| Crystal | Space group | System | Functional | Remark | Result |
|---|---|---|---|---|---|
| SiH3N(CH3)2 adsorbed on Si-terminated PtSi(011) (axes b < a < c) precovered with 15.8 Si per nm² | - | 1.58 nm² cell | optB88-vdW//rev-vdW-DF2 | the same calculation in rev-vdW-DF2 missed its lab check on clean surfaces; the surface itself rearranges; the search may have missed a lower arrangement of the layer | adsorption energy E_ads (negative = bound) -1.20 eV; change in adsorbate binding energy from the clean surface (positive = weakened, negative = strengthened) 0.23 eV |
| alpha-alumina | R-3c | defect pair of a vacant O site and C replacing O, total magnetization (μB): 0 for q = +2, 1 for q = +1, metastable minimum for q = +1 | HSE06 | it has rearranged away from the named sites | (2+/1+) level relative to the valence band maximum 3.25 eV; (2+/1+) level's depth below the conduction band minimum 4.86 eV |
| bare Cu(111) | - | C atom (in CH3; bonded to 3 H, and to 3 Cu of the surface) of the adsorbed product of the step NMe2* → NMe* + CH3* (earlier: NMe2 is adsorbed alone), coverage 1.14 per nm² | RPBE ΔSCF on r2SCAN+rVV10 geometries | its lab check passed, but had no case like this; the product may have lower forms | C 1s binding energy (referenced to the Fermi level, calibrated to one measured line) 283.78 eV |
| clean monoclinic HfO2(-111) surface | - | surface Hf atom (bonded to 6 O, and to Cl of the adsorbate; 1.3 Å below the adsorbate-free surface's top heavy atom; one of 3 alike) beside the adsorbed product of the step TiCl3* → TiCl2* + Cl* (earlier: TiCl4 dissociates at its bond to Cl), coverage = 0.76/nm2 | r2SCAN ΔSCF on r2SCAN+rVV10 geometries | its lab check passed, but had no case like this; its calibration, in a metal, may not carry over; the product may have lower forms; less sure for a transition metal in a compound | Hf 4f7/2 BE (vs. E_vac of the adsorbate-free surface, one-point calibration to experiment) 21.85 eV |
| Ir(111) with 0.25 ML of O in fcc hollows, (2×2) | - | band of the C-C stretch of CH bonded to two C and Ru (mixed with the bend of CH bonded to two C and Ru; the 4th highest in wavenumber of 4 such; one mode per cell) at the reacting site after the step Ru(EtCp)2 → C14H17Ru* + H* (Ru(EtCp)2 dissociates at a C-H bond of an ethyl's CH3), in-plane cell area of 1.0 nm² | rev-vdW-DF2 | such values missed their lab check in r2SCAN+rVV10; the product may have lower forms | ν̃_harm 1034 cm⁻¹ |
| cubic yttrium oxide | Ia-3 | Cu replacing Y, charge +1, spin 1/2, on the Y site with 6 O at a mean 2.28 Å, about C1 symmetry, nucleus: Y with 6 O at 2.21 to 2.37 Å, 2.37 Å from the atom with the most spin | HSE06 | - | N↑ − N↓ in the atom's Voronoi cell -0.005 electrons; atomic s spin population ρ_s (PAW sphere) -0.001 electrons; l = 1 component of the spin population in the atom's PAW sphere -0.004 electrons; d-orbital spin population in the atom's PAW sphere -0.005 electrons |
| a-InGaZnO4 with OH coverage of 6.9 nm⁻² | - | C atom (in C8H19N2Ta; bonded to N and 3 C) of the adsorbed product of the step O-H* + O-Ta(NtBu)(NEt2)2* → (O)2Ta(NtBu)(NEt2)* + HNEt2 (earlier: Ta(NtBu)(NEt2)3 binds at O-H and loses NEt2 as HNEt2), coverage = 0.86/nm2 | r2SCAN+rVV10 | one small patch, and a learned potential made the glass; the surface is metastable, as it has a lower form; the product may have lower forms | r(C-N) 1.43 Å; length of the shortest carbon–carbon bond 1.53 Å; max. C-C bond distance 1.54 Å; Δz above the uppermost heavy atom of the adsorbate-free surface 2.8 Å |
| GaN(10-10), with one NH2 on each top Ga and one H on each top N | - | reaction N-GaMe2* + NH2 → N-GaMe(NH2)* + Me (ligand's substitution by a radical; following N-H* + GaMe3 → N-GaMe2* + CH4; the grafted Ga is bonded to one N and one NH2 of the surface), 0.99 nm² cell | HSE06-D3(BJ)//r2SCAN+rVV10 | not checked against measurements | surface reaction barrier from the adsorbed reactant, E_act 0.96 eV; transition state energy with respect to the isolated reactants 0.76 eV; reverse activation energy from the adsorbed products 1.82 eV; overall energy barrier including desorption (largest rise from any state to a later one) 0.96 eV |
| α-PdCl2(110) | - | reaction Pd* + 2 Cl* + DME(g) → Pd vacancy + PdCl2(DME)(g) (DME = 1,2-dimethoxyethane) at a top Pd atom (originally bonded to 4 Cl), 1.55 nm² cell | rev-vdW-DF2//r2SCAN+rVV10 | not checked against measurements | overall reaction energy per removed atom 2.80 eV |
| single GaSe-type AlS layer on a single HfS2 layer in antiparallel orientation and AbC AccA registry | - | stacking order: bottom → top, anions: uppercase, in-plane lattices: strained to match | HSE06-D3(BJ) on r2SCAN+rVV10 geometries | not checked against measurements | Δφ (electrostatic potential in vacuum, above minus below) 10.4 mV |
| titanium | P6_3/mmc | freestanding 1.11-nm-thick (10-11)-oriented thin film, 10 atomic layers, both surfaces Ti-terminated and cleaved 0.37 Å above the next layer, T = 300 K, transport along [1-210] | RPBE on rescaled r2SCAN geometries | not checked against measurements; functionals differ widely on its moments | ballistic conductance per unit width at E − E_F = -0.2 eV 8.44 G₀/nm; ballistic conductance per unit width at E − E_F = -0.1 eV 8.56 G₀/nm; ballistic conductance per unit width at E − E_F = +0.1 eV 7.36 G₀/nm; ballistic conductance per unit width at E − E_F = +0.2 eV 7.34 G₀/nm |
| InAl3P4 | P-43m | Fe in an interstitial position, chemically ordered alloy | DD-RSH-CAM | - | distance between Fe and its nearest neighbor P in the +2 charge state 2.38 Å; distance between Fe and its nearest neighbor P in the +1 charge state 2.32 Å; distance between Fe and its nearest neighbor P in the 0 charge state 2.35 Å |